Calculated properties

When an O atom (neighbours In at 2.01 Å (which has 4 O), In at 2.11 Å (4 O), In at 2.14 Å (6 O); 2.23 Å from the defect) at an O vacancy (charge +1; the missing O was bonded to 2 In and 1 Zn; nearest metals Zn at 1.9 Å, In at 2.3 Å, In at 2.5 Å, Ga at 3.1 Å and Ga at 3.8 Å) in low-density a-InGaZnO₄ model with ρ = 5.24 g·cm⁻³ is calculated with r2SCAN meta-GGA (remark: not checked against measurements; a learned potential made the glass; this form is never the stable one in HSE06), the contact hyperfine parameter for O-17 is -67.3 MHz, the smallest-magnitude principal value of the ¹⁷O hyperfine tensor is -61.2 MHz, the ¹⁷O HFC tensor principal value of intermediate magnitude is -61.6 MHz and the largest-magnitude ¹⁷O A-tensor principal component is -79.0 MHz.

When an O atom (neighbours Ga at 1.84 Å (which has 5 O), In at 2.08 Å (6 O), In at 2.25 Å (6 O); 2.83 Å from the defect) at interstitial H (charge 0; as H on metal; nearest metals In at 2.1 Å, Ga at 2.7 Å, In at 2.8 Å, In at 3.2 Å and Ga at 3.2 Å) in a-InGaO (In:Ga = 2:1) is calculated with r2SCAN meta-GGA (remark: a learned potential made the glass; the structure isn't a minimum in HSE06; this form is never the stable one in HSE06), the contact hyperfine parameter for O-17 is -11.2 MHz, the smallest-magnitude principal value of the ¹⁷O hyperfine tensor is -4.0 MHz, the ¹⁷O HFC tensor principal value of intermediate magnitude is -4.2 MHz and the largest-magnitude ¹⁷O A-tensor principal component is -25.4 MHz.

We ran LAK on r2SCAN geometries on an O atom (neighbours Ga at 1.86 Å (which has 3 O), Ga at 1.87 Å (4 O), Ga at 1.88 Å (4 O); 3.07 Å from the defect) at an O vacancy (charge +1; the missing O was bonded to 2 Ga and 1 Zn; nearest metals Ga at 1.6 Å, Zn at 1.9 Å, Ga at 2.5 Å, Ga at 3.0 Å and In at 3.5 Å) in a-InGaZnO (In:Ga:Zn = 1:3:2) (remark: not checked against measurements; a learned potential made the glass; it may ionize in a larger cell; this form is never the stable one in HSE06) and found that its contact hyperfine parameter for O-17 is -73.7 MHz, its smallest-magnitude principal value of the ¹⁷O hyperfine tensor is -65.6 MHz, its ¹⁷O HFC tensor principal value of intermediate magnitude is -65.8 MHz and its largest-magnitude ¹⁷O A-tensor principal component is -89.7 MHz.

We ran HSE06 on r2SCAN geometries on an O atom (neighbours Ga at 1.83 Å (which has 3 O), Zn at 1.97 Å (4 O), Ga at 2.11 Å (5 O); 2.0 Å from the defect) at an O vacancy holding one H (charge 0; as H on metal; the missing O was bonded to 2 Ga and 2 Zn; nearest metals Zn at 1.9 Å, Zn at 2.0 Å, Ga at 2.4 Å, Ga at 2.4 Å and Zn at 3.1 Å) in a-GaZnO (Ga:Zn = 1:1) (remark: not checked against measurements; a learned potential made the glass; this form is never the stable one in HSE06) and found that its contact hyperfine parameter for O-17 is -87.0 MHz, its smallest-magnitude principal value of the ¹⁷O hyperfine tensor is -63.0 MHz, its ¹⁷O HFC tensor principal value of intermediate magnitude is -64.0 MHz and its largest-magnitude ¹⁷O A-tensor principal component is -132 MHz.

We ran r2SCAN meta-GGA on an O atom (neighbours Ga at 1.84 Å (which has 3 O), In at 2.21 Å (6 O), In at 2.23 Å (5 O); 2.9 Å from the defect) at an O vacancy (charge +1; the missing O was bonded to 1 In, 1 Ga and 1 Zn; nearest metals Ga at 1.6 Å, In at 2.3 Å, Zn at 2.6 Å, Ga at 3.4 Å and Zn at 3.5 Å) in a-InGaZnO (In:Ga:Zn = 2:1:1) (remark: not checked against measurements; a learned potential made the glass; this form is never the stable one in HSE06) and found that its contact hyperfine parameter for O-17 is -35.9 MHz, its smallest-magnitude principal value of the ¹⁷O hyperfine tensor is -24.5 MHz, its ¹⁷O HFC tensor principal value of intermediate magnitude is -24.9 MHz and its largest-magnitude ¹⁷O A-tensor principal component is -58.3 MHz.

When an O atom (neighbours Ga at 1.85 Å (which has 3 O), Ga at 1.93 Å (5 O), Zn at 2.10 Å (4 O), Zn at 2.20 Å (4 O); 2.34 Å from the defect) at an O vacancy holding one H (charge 0; as H on metal; the missing O was bonded to 1 Ga and 3 Zn; nearest metals Ga at 1.7 Å, Zn at 2.1 Å, Zn at 2.1 Å, Zn at 2.5 Å and Ga at 3.2 Å) in amorphous Ga-Zn oxide (Ga:Zn = 1:5) is calculated with r2SCAN meta-GGA (remark: not checked against measurements; a learned potential made the glass; this form is never the stable one in HSE06), the contact hyperfine parameter for O-17 is -57.9 MHz, the smallest-magnitude principal value of the ¹⁷O hyperfine tensor is -44.5 MHz, the ¹⁷O HFC tensor principal value of intermediate magnitude is -44.8 MHz and the largest-magnitude ¹⁷O A-tensor principal component is -84.4 MHz.

We ran LAK on r2SCAN geometries on an O atom (neighbours Ga at 1.85 Å (which has 4 O), Ga at 1.85 Å (4 O), Ga at 2.05 Å (4 O); 2.84 Å from the defect) at an O vacancy (charge +1; the missing O was bonded to 3 Ga; nearest metals Ga at 1.8 Å, Ga at 1.9 Å, Ga at 2.6 Å, Ga at 3.1 Å and Ga at 3.5 Å) in glassy Ga₂O₃ (remark: not checked against measurements; a learned potential made the glass; this form is never the stable one in HSE06) and found that its contact hyperfine parameter for O-17 is -91.0 MHz, its smallest-magnitude principal value of the ¹⁷O hyperfine tensor is -81.0 MHz, its ¹⁷O HFC tensor principal value of intermediate magnitude is -81.0 MHz and its largest-magnitude ¹⁷O A-tensor principal component is -111 MHz.

We ran HSE06 on r2SCAN geometries on an O atom (neighbours Ga at 1.81 Å (which has 4 O), Zn at 1.91 Å (4 O), Zn at 1.96 Å (5 O); 5.08 Å from the defect) at interstitial H (charge 0; as H on metal; nearest metals Zn at 1.7 Å, Zn at 1.8 Å, Zn at 2.1 Å, Ga at 3.3 Å and Ga at 3.5 Å) in a-GaZnO (Ga:Zn = 2:1) (remark: a learned potential made the glass; this form is never the stable one in HSE06) and found that its contact hyperfine parameter for O-17 is -18.0 MHz, its smallest-magnitude principal value of the ¹⁷O hyperfine tensor is -5.0 MHz, its ¹⁷O HFC tensor principal value of intermediate magnitude is -5.4 MHz and its largest-magnitude ¹⁷O A-tensor principal component is -43.7 MHz.

When an O atom (neighbours Ga at 1.86 Å (which has 3 O), Zn at 2.02 Å (4 O), Zn at 2.10 Å (4 O), Zn at 2.16 Å (5 O); 3.2 Å from the defect) at an O vacancy (charge +1; the missing O was bonded to 1 Ga and 2 Zn; nearest metals Zn at 1.6 Å, Ga at 1.8 Å, Zn at 2.4 Å, Zn at 2.6 Å and Ga at 2.8 Å) in a-InGaZnO (In:Ga:Zn = 1:3:6) is calculated with r2SCAN meta-GGA (remark: not checked against measurements; a learned potential made the glass; this form is never the stable one in HSE06), the contact hyperfine parameter for O-17 is -27.9 MHz, the smallest-magnitude principal value of the ¹⁷O hyperfine tensor is -16.3 MHz, the ¹⁷O HFC tensor principal value of intermediate magnitude is -16.5 MHz and the largest-magnitude ¹⁷O A-tensor principal component is -51.1 MHz.

We ran r2SCAN meta-GGA on an O atom (neighbours In at 2.16 Å (which has 5 O), In at 2.17 Å (4 O), In at 2.31 Å (6 O), In at 2.48 Å (6 O); 2.54 Å from the defect) at an O vacancy (charge +1; the missing O was bonded to 3 In; nearest metals In at 2.0 Å, In at 2.0 Å, In at 2.4 Å, Ga at 3.2 Å and In at 3.5 Å) in a-InGaO (In:Ga = 1:1) (remark: not checked against measurements; a learned potential made the glass; this form is never the stable one in HSE06) and found that its contact hyperfine parameter for O-17 is -72.3 MHz, its smallest-magnitude principal value of the ¹⁷O hyperfine tensor is -62.4 MHz, its ¹⁷O HFC tensor principal value of intermediate magnitude is -63.3 MHz and its largest-magnitude ¹⁷O A-tensor principal component is -91.3 MHz.

When an O atom (neighbours Ga at 1.80 Å (which has 3 O), In at 2.15 Å (5 O), In at 2.25 Å (6 O); 2.72 Å from the defect) at an O vacancy holding one H (charge 0; as H on metal; the missing O was bonded to 1 In, 1 Ga and 1 Zn; nearest metals In at 2.0 Å, Zn at 2.1 Å, Ga at 2.5 Å, Ga at 3.2 Å and Zn at 3.5 Å) in a-InGaZnO (In:Ga:Zn = 1:2:1) is calculated with r2SCAN meta-GGA (remark: not checked against measurements; a learned potential made the glass; this form is never the stable one in HSE06), the contact hyperfine parameter for O-17 is -46.5 MHz, the smallest-magnitude principal value of the ¹⁷O hyperfine tensor is -30.5 MHz, the ¹⁷O HFC tensor principal value of intermediate magnitude is -31.0 MHz and the largest-magnitude ¹⁷O A-tensor principal component is -78.1 MHz.

We ran r2SCAN meta-GGA on an O atom (neighbours Ga at 1.86 Å (which has 4 O), Ga at 1.88 Å (4 O), Zn at 1.97 Å (4 O); H at 2.27 Å; 2.27 Å from the defect) at interstitial H (charge 0; as H on metal; nearest metals Zn at 1.8 Å, Zn at 2.3 Å, Ga at 2.5 Å, Ga at 2.9 Å and Ga at 3.1 Å) in a-GaZnO (Ga:Zn = 5:1) (remark: a learned potential made the glass; this form is never the stable one in HSE06) and found that its contact hyperfine parameter for O-17 is -47.3 MHz, its smallest-magnitude principal value of the ¹⁷O hyperfine tensor is -28.1 MHz, its ¹⁷O HFC tensor principal value of intermediate magnitude is -28.3 MHz and its largest-magnitude ¹⁷O A-tensor principal component is -85.6 MHz.

When an O atom (neighbours Zn at 1.89 Å (which has 3 O), Zn at 1.95 Å (4 O), In at 2.14 Å (5 O); 3.33 Å from the defect) at an O vacancy (charge +1; the missing O was bonded to 1 In, 1 Ga and 2 Zn; nearest metals Zn at 1.8 Å, Zn at 2.1 Å, In at 2.1 Å, Ga at 2.4 Å and Zn at 3.5 Å) in a-InGaZnO (In:Ga:Zn = 1:1:2) is calculated with r2SCAN meta-GGA (remark: not checked against measurements; a learned potential made the glass; it may ionize in a larger cell; this form is never the stable one in HSE06), the contact hyperfine parameter for O-17 is -43.0 MHz, the smallest-magnitude principal value of the ¹⁷O hyperfine tensor is -33.5 MHz, the ¹⁷O HFC tensor principal value of intermediate magnitude is -33.9 MHz and the largest-magnitude ¹⁷O A-tensor principal component is -61.7 MHz.

When an O atom (neighbours Zn at 1.99 Å (which has 4 O), In at 2.10 Å (4 O), In at 2.13 Å (6 O), In at 2.54 Å (7 O); 3.53 Å from the defect) at an O vacancy (charge +1; the missing O was bonded to 3 In and 1 Ga; nearest metals In at 2.0 Å, In at 2.2 Å, In at 2.3 Å, Ga at 2.9 Å and Zn at 3.2 Å) in amorphous In-Ga-Zn oxide (In:Ga:Zn = 3:1:2) is calculated with r2SCAN meta-GGA (remark: not checked against measurements; a learned potential made the glass; this form is never the stable one in HSE06), the contact hyperfine parameter for O-17 is -41.8 MHz, the smallest-magnitude principal value of the ¹⁷O hyperfine tensor is -27.2 MHz, the ¹⁷O HFC tensor principal value of intermediate magnitude is -27.3 MHz and the largest-magnitude ¹⁷O A-tensor principal component is -70.9 MHz.

We ran r2SCAN meta-GGA on an O atom (neighbours Zn at 1.95 Å (which has 4 O), In at 2.09 Å (5 O), In at 2.11 Å (5 O); 2.64 Å from the defect) at an O vacancy (charge +1; the missing O was bonded to 2 In and 1 Zn; nearest metals In at 1.9 Å, In at 2.0 Å, Zn at 2.1 Å, Zn at 3.4 Å and Zn at 3.4 Å) in amorphous In-Zn oxide (In:Zn = 1:1) (remark: not checked against measurements; a learned potential made the glass; it may ionize in a larger cell; this form is never the stable one in HSE06) and found that its contact hyperfine parameter for O-17 is -50.7 MHz, its smallest-magnitude principal value of the ¹⁷O hyperfine tensor is -44.1 MHz, its ¹⁷O HFC tensor principal value of intermediate magnitude is -44.8 MHz and its largest-magnitude ¹⁷O A-tensor principal component is -63.3 MHz.

We ran LAK on r2SCAN geometries on an O atom (neighbours Zn at 1.94 Å (which has 4 O), In at 2.05 Å (3 O), In at 2.11 Å (5 O); 3.86 Å from the defect) at an O vacancy (charge +1; the missing O was bonded to 1 In and 3 Zn; nearest metals In at 2.0 Å, Zn at 2.4 Å, Zn at 2.5 Å, Zn at 2.7 Å and Zn at 3.7 Å) in a-InGaZnO (In:Ga:Zn = 5:1:6) (remark: not checked against measurements; a learned potential made the glass; this form is never the stable one in HSE06) and found that its contact hyperfine parameter for O-17 is -30.0 MHz, its smallest-magnitude principal value of the ¹⁷O hyperfine tensor is -20.9 MHz, its ¹⁷O HFC tensor principal value of intermediate magnitude is -21.2 MHz and its largest-magnitude ¹⁷O A-tensor principal component is -47.9 MHz.